We ran BEEF-vdW on Hf7AlC2N2 (space group Pmm2, No. 25) and found that its volume is 15 Å³ per atom.